First-principles data

## uranous-uranic oxide (Cmmm, No. 65)
PBEsol results
largest U–ligand distance in the first coordination shell: 2.333 angstrom

## Sr2UCu2S5 (C2/m), +3% uniaxial strain along [001]
PBEsol results
largest U–ligand distance in the first coordination shell: 2.710 angstrom
⟨ε⊥⟩: -0.699 %